Simulation summary

When cubic MgRh2Cd (space group Fm-3m, No. 225) is calculated with r2SCAN meta-GGA, the magnetic moment per atom is 0.00 μB/atom.